amorphous InGaZnO4 of low density (5.24 g/cm³), O atom (of a hydroxyl; neighbours Ga at 1.86 Å (which has 4 O), Zn at 1.92 Å (4 O); H at 0.982 Å; 0.98 Å from the defect) at interstitial H (charge +1; as a hydroxyl; nearest metals Ga at 2.4 Å, Zn at 2.4 Å, In at 3.1 Å, Ga at 3.3 Å and Ga at 3.3 Å), 1 eV broadening, energy scale calibrated to ZnO's measured peak
functional: r2SCAN with a full core hole
remark: such values missed their lab check; a learned potential made the glass
onset of the O K-edge absorption (where the cross-section reaches 0.25 Mb): 534.31 eV
centroid of the O K-edge absorption (over 528 to 548 eV): 539.36 eV
peak energy of the O K-edge absorption (1st of 2 peaks): 537.0 eV
peak energy of the O K-edge absorption (2nd of 2 peaks): 546.1 eV

amorphous In-Ga-Zn oxide (In:Ga:Zn = 4:2:3), mean spectrum of 8 random O atoms, defect-free, quenched sample 5, 1 eV broadening, energy scale calibrated to ZnO's measured peak
functional: r2SCAN with half a core hole
remark: such values missed their lab check; a learned potential made the glass
onset of the O K-edge absorption (where the cross-section reaches 0.25 Mb): 531.94 eV
centroid of the O K-edge absorption (over 528 to 548 eV): 538.78 eV
peak energy of the O K-edge absorption (1st of 2 peaks): 536.1 eV
peak energy of the O K-edge absorption (2nd of 2 peaks): 538.6 eV

amorphous Ga-Zn oxide (Ga:Zn = 1:5), mean spectrum of 8 random O atoms, defect-free, quenched sample 7, 1 eV broadening, energy scale calibrated to ZnO's measured peak
functional: LAK with a full core hole on r2SCAN geometries
remark: such values missed their lab check; a learned potential made the glass
onset of the O K-edge absorption (where the cross-section reaches 0.25 Mb): 531.92 eV
centroid of the O K-edge absorption (over 528 to 548 eV): 538.64 eV
peak energy of the O K-edge absorption (1st of 2 peaks): 534.4 eV
peak energy of the O K-edge absorption (2nd of 2 peaks): 536.7 eV

amorphous In-Ga-Zn-O (In:Ga:Zn = 2:1:3), O atom (of a hydroxyl; neighbours In at 2.15 Å (which has 6 O), In at 2.17 Å (5 O), In at 2.40 Å (6 O); H at 0.994 Å; 0.99 Å from the defect) at interstitial H (charge +1; as a hydroxyl; nearest metals In at 2.6 Å, Ga at 2.6 Å, In at 2.7 Å, In at 3.1 Å and In at 3.2 Å), broadening = 1 eV, energy calibrated to expt. ZnO peak
functional: r2SCAN with a full core hole
remark: such values missed their lab check; a learned potential made the glass; includes a lasting rearrangement of the glass
onset of the O K-edge absorption (where the cross-section reaches 0.25 Mb): 533.29 eV
centroid of the O K-edge absorption (over 528 to 548 eV): 539.59 eV
peak energy of the O K-edge absorption (1st of 2 peaks): 534.5 eV
peak energy of the O K-edge absorption (2nd of 2 peaks): 539.3 eV

In-Zn-O in the amorphous phase (In:Zn at. ratio 1:2), O atom (neighbours Zn at 1.91 Å (which has 4 O), Zn at 2.00 Å (5 O), In at 2.11 Å (6 O), Zn at 2.40 Å (5 O)), quenched, defect-free, sample ID 3, 1 eV broadening applied, energy calibrant: measured ZnO peak
functional: LAK with a full core hole on r2SCAN geometries
remark: such values missed their lab check; a learned potential made the glass
onset of the O K-edge absorption (where the cross-section reaches 0.25 Mb): 531.83 eV
centroid of the O K-edge absorption (over 528 to 548 eV): 538.28 eV
peak energy of the O K-edge absorption (1st of 2 peaks): 534.2 eV
peak energy of the O K-edge absorption (2nd of 2 peaks): 539.5 eV

amorphous In-Ga-Zn oxide (In:Ga:Zn = 2:1:2), O atom (neighbours Zn at 1.99 Å (which has 4 O), In at 2.18 Å (4 O), In at 2.24 Å (5 O), In at 2.31 Å (6 O)), defect-free, quenched sample 6, 1 eV broadening, energy scale calibrated to ZnO's measured peak
functional: r2SCAN with a full core hole
remark: such values missed their lab check; a learned potential made the glass
onset of the O K-edge absorption (where the cross-section reaches 0.25 Mb): 531.77 eV
centroid of the O K-edge absorption (over 528 to 548 eV): 537.99 eV
peak energy of the O K-edge absorption (1st of 2 peaks): 533.3 eV
peak energy of the O K-edge absorption (2nd of 2 peaks): 536.0 eV

In-Zn-O in the amorphous phase (In:Zn at. ratio 2:1), O atom (neighbours Zn at 1.99 Å (which has 4 O), In at 2.03 Å (5 O), In at 2.09 Å (6 O), In at 2.23 Å (6 O)), quenched, defect-free, sample ID 6, 1 eV broadening applied, energy calibrant: measured ZnO peak
functional: LAK with a full core hole on r2SCAN geometries
remark: such values missed their lab check; a learned potential made the glass
onset of the O K-edge absorption (where the cross-section reaches 0.25 Mb): 531.98 eV
centroid of the O K-edge absorption (over 528 to 548 eV): 538.69 eV
peak energy of the O K-edge absorption (1st of 3 peaks): 534.0 eV
peak energy of the O K-edge absorption (2nd of 3 peaks): 536.5 eV
peak energy of the O K-edge absorption (3rd of 3 peaks): 539.6 eV

amorphous In-Ga oxide (In:Ga = 2:1), O atom (neighbours Ga at 1.89 Å (which has 4 O), In at 2.25 Å (6 O), In at 2.26 Å (6 O), In at 2.36 Å (6 O)), defect-free, quenched sample 8, 1 eV broadening, energy scale calibrated to ZnO's measured peak
functional: r2SCAN with a full core hole
remark: such values missed their lab check; a learned potential made the glass
onset of the O K-edge absorption (where the cross-section reaches 0.25 Mb): 532.24 eV
centroid of the O K-edge absorption (over 528 to 548 eV): 537.83 eV
peak energy of the O K-edge absorption (1st of 3 peaks): 533.9 eV
peak energy of the O K-edge absorption (2nd of 3 peaks): 536.6 eV
peak energy of the O K-edge absorption (3rd of 3 peaks): 538.2 eV

amorphous In-Zn oxide (In:Zn = 5:1), O atom (neighbours In at 2.10 Å (which has 5 O), In at 2.11 Å (6 O), In at 2.15 Å (5 O)), defect-free, quenched sample 7, 1 eV broadening, energy scale calibrated to ZnO's measured peak
functional: LAK with a full core hole on r2SCAN geometries
remark: such values missed their lab check; a learned potential made the glass
onset of the O K-edge absorption (where the cross-section reaches 0.25 Mb): 531.09 eV
centroid of the O K-edge absorption (over 528 to 548 eV): 538.31 eV
peak energy of the O K-edge absorption (1st of 3 peaks): 532.9 eV
peak energy of the O K-edge absorption (2nd of 3 peaks): 537.5 eV
peak energy of the O K-edge absorption (3rd of 3 peaks): 543.9 eV

amorphous In-Ga-Zn-O (In:Ga:Zn = 1:3:6), O atom (neighbours Zn at 1.85 Å (which has 3 O), Zn at 2.03 Å (4 O), Zn at 2.07 Å (4 O), In at 2.18 Å (5 O)), quenched, defect-free, sample ID 8, 1 eV broadening applied, energy calibrant: measured ZnO peak
functional: r2SCAN with a full core hole
remark: such values missed their lab check; a learned potential made the glass
onset of the O K-edge absorption (where the cross-section reaches 0.25 Mb): 531.83 eV
centroid of the O K-edge absorption (over 528 to 548 eV): 538.63 eV
peak energy of the O K-edge absorption (1st of 4 peaks): 533.6 eV
peak energy of the O K-edge absorption (2nd of 4 peaks): 537.0 eV
peak energy of the O K-edge absorption (3rd of 4 peaks): 539.0 eV
peak energy of the O K-edge absorption (4th of 4 peaks): 545.5 eV

In-Ga-O in the amorphous phase (In:Ga at. ratio 1:5), O atom (neighbours Ga at 1.84 Å (which has 5 O), Ga at 1.87 Å (4 O), Ga at 1.97 Å (6 O)), quenched, defect-free, sample ID 8, 1 eV broadening applied, energy calibrant: measured ZnO peak
functional: LAK with a full core hole on r2SCAN geometries
remark: such values missed their lab check; a learned potential made the glass
onset of the O K-edge absorption (where the cross-section reaches 0.25 Mb): 533.07 eV
centroid of the O K-edge absorption (over 528 to 548 eV): 538.88 eV
peak energy of the O K-edge absorption (1st of 2 peaks): 535.0 eV
peak energy of the O K-edge absorption (2nd of 2 peaks): 538.3 eV

amorphous In-Ga oxide (In:Ga = 1:2), O atom (neighbours Ga at 1.87 Å (which has 4 O), In at 2.06 Å (7 O), In at 2.18 Å (6 O); 3.84 Å from the defect) at an O vacancy (charge 0; the missing O was bonded to 1 In and 2 Ga; nearest metals Ga at 1.5 Å, In at 1.5 Å, Ga at 2.5 Å, Ga at 3.3 Å and In at 3.4 Å), 1 eV broadening, energy scale calibrated to ZnO's measured peak
functional: r2SCAN with half a core hole
remark: such values missed their lab check; a learned potential made the glass
onset of the O K-edge absorption (where the cross-section reaches 0.25 Mb): 532.36 eV
centroid of the O K-edge absorption (over 528 to 548 eV): 538.54 eV
peak energy of the O K-edge absorption (1st of 3 peaks): 533.9 eV
peak energy of the O K-edge absorption (2nd of 3 peaks): 536.4 eV
peak energy of the O K-edge absorption (3rd of 3 peaks): 540.3 eV

amorphous In-Ga-Zn-O (In:Ga:Zn = 1:4:1), O atom (of a hydroxyl; neighbours Ga at 1.97 Å (which has 4 O), Ga at 1.97 Å (5 O); H at 0.983 Å; 0.98 Å from the defect) at interstitial H (charge +1; as a hydroxyl; nearest metals Ga at 2.4 Å, Ga at 2.4 Å, Ga at 2.7 Å, In at 3.1 Å and Ga at 3.1 Å), broadening = 1 eV, energy calibrated to expt. ZnO peak
functional: LAK with a full core hole on r2SCAN geometries
remark: such values missed their lab check; a learned potential made the glass
onset of the O K-edge absorption (where the cross-section reaches 0.25 Mb): 534.05 eV
centroid of the O K-edge absorption (over 528 to 548 eV): 539.61 eV
peak energy of the O K-edge absorption (1st of 2 peaks): 538.4 eV
peak energy of the O K-edge absorption (2nd of 2 peaks): 546.9 eV

amorphous In-Zn oxide (In:Zn = 1:5), O atom (neighbours Zn at 1.97 Å (which has 4 O), Zn at 2.01 Å (4 O), In at 2.11 Å (5 O), In at 2.22 Å (5 O)), defect-free, quenched sample 3, 1 eV broadening, energy scale calibrated to ZnO's measured peak
functional: r2SCAN with a full core hole
remark: such values missed their lab check; a learned potential made the glass
onset of the O K-edge absorption (where the cross-section reaches 0.25 Mb): 531.60 eV
centroid of the O K-edge absorption (over 528 to 548 eV): 538.63 eV
peak energy of the O K-edge absorption (1st of 3 peaks): 535.5 eV
peak energy of the O K-edge absorption (2nd of 3 peaks): 537.2 eV
peak energy of the O K-edge absorption (3rd of 3 peaks): 544.3 eV

amorphous In-Ga-Zn oxide (In:Ga:Zn = 2:1:1), hydroxyl's O at interstitial H (charge +1)
functional: r2SCAN with a full core hole
remark: such values missed their lab check; a learned potential made the glass; some sites aren't minima in HSE06; some sites include a lasting rearrangement of the glass
onset of the O K-edge absorption (where the cross-section reaches 0.25 Mb, with 1 eV broadening, calibrated to ZnO's measured peak, mean over the 4 sites where it's bonded to 1 In, 1 Ga and 1 Zn): 533.68 eV
onset of the O K-edge absorption (where the cross-section reaches 0.25 Mb, with 1 eV broadening, calibrated to ZnO's measured peak, mean over the 3 sites where it's bonded to 1 In and 2 Zn): 533.70 eV
centroid of the O K-edge absorption (over 528 to 548 eV, with 1 eV broadening, calibrated to ZnO's measured peak, mean over 33 sites): 539.36 eV
centroid of the O K-edge absorption (over 528 to 548 eV, with 1 eV broadening, calibrated to ZnO's measured peak, lowest of 33 sites): 538.77 eV
centroid of the O K-edge absorption (over 528 to 548 eV, with 1 eV broadening, calibrated to ZnO's measured peak, highest of 33 sites): 540.12 eV
scatter (1σ) of the centroid of the O K-edge absorption (over 33 sites): 0.31 eV

non-crystalline Ga2O3, O atom (neighbours Ga at 1.82 Å (which has 5 O), Ga at 1.90 Å (5 O), Ga at 1.95 Å (5 O)), quenched, defect-free, sample ID 3, 1 eV broadening applied, energy calibrant: measured ZnO peak
functional: LAK with a full core hole on r2SCAN geometries
remark: such values missed their lab check; a learned potential made the glass
onset of the O K-edge absorption (where the cross-section reaches 0.25 Mb): 532.23 eV
centroid of the O K-edge absorption (over 528 to 548 eV): 539.20 eV
peak energy of the O K-edge absorption (1st of 4 peaks): 534.4 eV
peak energy of the O K-edge absorption (2nd of 4 peaks): 536.0 eV
peak energy of the O K-edge absorption (3rd of 4 peaks): 540.5 eV
peak energy of the O K-edge absorption (4th of 4 peaks): 544.6 eV

amorphous In-Ga-Zn-O (In:Ga:Zn = 3:2:1), O atom (neighbours Ga at 1.88 Å (which has 4 O), Zn at 1.97 Å (4 O), In at 2.05 Å (5 O); 2.72 Å from the defect) at an O vacancy (charge 0; the missing O was bonded to 1 In and 2 Ga; nearest metals Ga at 1.5 Å, In at 1.9 Å, Ga at 2.2 Å, Ga at 3.4 Å and Ga at 3.5 Å), broadening = 1 eV, energy calibrated to expt. ZnO peak
functional: r2SCAN with a full core hole
remark: such values missed their lab check; a learned potential made the glass
onset of the O K-edge absorption (where the cross-section reaches 0.25 Mb): 531.53 eV
centroid of the O K-edge absorption (over 528 to 548 eV): 538.65 eV
peak energy of the O K-edge absorption (1st of 2 peaks): 534.0 eV
peak energy of the O K-edge absorption (2nd of 2 peaks): 546.3 eV

amorphous In-Ga-Zn-O (In:Ga:Zn = 3:1:1), O atom (neighbours Zn at 2.02 Å (which has 5 O), In at 2.18 Å (6 O), In at 2.25 Å (6 O), In at 2.25 Å (6 O)), quenched, defect-free, sample ID 7, 1 eV broadening applied, energy calibrant: measured ZnO peak
functional: r2SCAN with half a core hole
remark: such values missed their lab check; a learned potential made the glass
onset of the O K-edge absorption (where the cross-section reaches 0.25 Mb): 531.78 eV
centroid of the O K-edge absorption (over 528 to 548 eV): 538.14 eV
peak energy of the O K-edge absorption (1st of 2 peaks): 533.6 eV
peak energy of the O K-edge absorption (2nd of 2 peaks): 539.0 eV

amorphous In-Ga-Zn-O (In:Ga:Zn = 1:1:4), mean spectrum of 8 random O atoms, quenched, defect-free, sample ID 6, 1 eV broadening applied, energy calibrant: measured ZnO peak
functional: r2SCAN with half a core hole
remark: such values missed their lab check; a learned potential made the glass
onset of the O K-edge absorption (where the cross-section reaches 0.25 Mb): 532.08 eV
centroid of the O K-edge absorption (over 528 to 548 eV): 538.95 eV
peak energy of the O K-edge absorption (the only peak): 535.9 eV

Ga-Zn-O in the amorphous phase (Ga:Zn at. ratio 5:1), hydroxyl's O at interstitial H (charge +1)
functional: r2SCAN with a full core hole
remark: such values missed their lab check; a learned potential made the glass; some sites include a lasting rearrangement of the glass
onset of the O K-edge absorption (where the cross-section reaches 0.25 Mb, with 1 eV broadening, calibrated to ZnO's measured peak, mean over the 4 sites where it's bonded to 1 Ga and 1 Zn): 533.75 eV
centroid of the O K-edge absorption (over 528 to 548 eV, with 1 eV broadening, calibrated to ZnO's measured peak, mean over 33 sites): 539.70 eV
centroid of the O K-edge absorption (over 528 to 548 eV, with 1 eV broadening, calibrated to ZnO's measured peak, lowest of 33 sites): 539.12 eV
centroid of the O K-edge absorption (over 528 to 548 eV, with 1 eV broadening, calibrated to ZnO's measured peak, highest of 33 sites): 540.13 eV
scatter (1σ) of the centroid of the O K-edge absorption (over 33 sites): 0.28 eV
centroid of the O K-edge absorption (over 528 to 548 eV, with 1 eV broadening, calibrated to ZnO's measured peak, mean over the 24 sites where it's bonded to 2 Ga): 539.77 eV

Ga-Zn-O in the amorphous phase (Ga:Zn at. ratio 2:1), O atom (neighbours Ga at 1.82 Å (which has 4 O), Ga at 1.84 Å (4 O), Zn at 2.05 Å (4 O)), quenched, defect-free, sample ID 4, 1 eV broadening applied, energy calibrant: measured ZnO peak
functional: LAK with a full core hole on r2SCAN geometries
remark: such values missed their lab check; a learned potential made the glass
onset of the O K-edge absorption (where the cross-section reaches 0.25 Mb): 532.58 eV
centroid of the O K-edge absorption (over 528 to 548 eV): 538.59 eV
peak energy of the O K-edge absorption (1st of 3 peaks): 534.7 eV
peak energy of the O K-edge absorption (2nd of 3 peaks): 536.7 eV
peak energy of the O K-edge absorption (3rd of 3 peaks): 544.6 eV

Ga-Zn-O in the amorphous phase (Ga:Zn at. ratio 1:2), O atom (neighbours Ga at 1.80 Å (which has 4 O), Ga at 1.84 Å (5 O), Zn at 2.01 Å (4 O)), quenched, defect-free, sample ID 4, 1 eV broadening applied, energy calibrant: measured ZnO peak
functional: LAK with a full core hole on r2SCAN geometries
remark: such values missed their lab check; a learned potential made the glass
onset of the O K-edge absorption (where the cross-section reaches 0.25 Mb): 532.65 eV
centroid of the O K-edge absorption (over 528 to 548 eV): 539.03 eV
peak energy of the O K-edge absorption (1st of 4 peaks): 535.1 eV
peak energy of the O K-edge absorption (2nd of 4 peaks): 538.7 eV
peak energy of the O K-edge absorption (3rd of 4 peaks): 542.1 eV
peak energy of the O K-edge absorption (4th of 4 peaks): 544.1 eV

amorphous Ga-Zn oxide (Ga:Zn = 1:1), O atom (neighbours Ga at 1.88 Å (which has 4 O), Ga at 1.92 Å (4 O), Ga at 1.98 Å (4 O); 1.92 Å from the defect) at an O vacancy (charge +2; the missing O was bonded to 2 Ga and 2 Zn; nearest metals Ga at 1.8 Å, Ga at 2.4 Å, Zn at 2.5 Å, Zn at 2.8 Å and Zn at 2.8 Å), 1 eV broadening, energy scale calibrated to ZnO's measured peak
functional: r2SCAN with a full core hole
remark: such values missed their lab check; a learned potential made the glass; includes a lasting rearrangement of the glass
onset of the O K-edge absorption (where the cross-section reaches 0.25 Mb): 532.58 eV
centroid of the O K-edge absorption (over 528 to 548 eV): 538.47 eV
peak energy of the O K-edge absorption (1st of 3 peaks): 533.8 eV
peak energy of the O K-edge absorption (2nd of 3 peaks): 535.3 eV
peak energy of the O K-edge absorption (3rd of 3 peaks): 541.1 eV

In-Zn-O in the amorphous phase (In:Zn at. ratio 1:3), O atom (neighbours Zn at 1.92 Å (which has 4 O), Zn at 1.94 Å (5 O), In at 2.12 Å (5 O), In at 2.23 Å (6 O)), quenched, defect-free, sample ID 7, 1 eV broadening applied, energy calibrant: measured ZnO peak
functional: r2SCAN with a full core hole
remark: such values missed their lab check; a learned potential made the glass
onset of the O K-edge absorption (where the cross-section reaches 0.25 Mb): 532.11 eV
centroid of the O K-edge absorption (over 528 to 548 eV): 538.72 eV
peak energy of the O K-edge absorption (1st of 2 peaks): 534.7 eV
peak energy of the O K-edge absorption (2nd of 2 peaks): 537.8 eV

non-crystalline In2O3, O atom (neighbours In at 2.03 Å (which has 5 O), In at 2.06 Å (6 O), In at 2.12 Å (6 O)), quenched, defect-free, sample ID 6, 1 eV broadening applied, energy calibrant: measured ZnO peak
functional: r2SCAN with half a core hole
remark: such values missed their lab check; a learned potential made the glass
onset of the O K-edge absorption (where the cross-section reaches 0.25 Mb): 530.90 eV
centroid of the O K-edge absorption (over 528 to 548 eV): 538.53 eV
peak energy of the O K-edge absorption (1st of 4 peaks): 535.1 eV
peak energy of the O K-edge absorption (2nd of 4 peaks): 536.9 eV
peak energy of the O K-edge absorption (3rd of 4 peaks): 539.1 eV
peak energy of the O K-edge absorption (4th of 4 peaks): 540.8 eV